Simulation summary

Formula; Symmetry; Functional; Hole conductivity effective mass (directional harmonic mean) [m_0]
yttrium niobate; P4̄m2; PW91; 1.395